Calculations on the mean spectrum of 8 random O atoms in non-crystalline InGaZnO4 formed by cooling at 3 kelvin per picosecond (melt-quench model no. 6, without defects, 1 eV smearing, energy calibration from the experimental ZnO peak position) with r2SCAN with a full core hole (remark: such values missed their lab check; a learned potential made the glass) yield a photon energy at which the O K-edge absorption cross section first reaches 0.25 Mb of 532.03 eV, a center of gravity of the O K-edge absorption from 528 to 548 eV of 538.48 eV and an energy of the absorption maximum in the single-peaked O K-edge spectrum of 534.9 eV.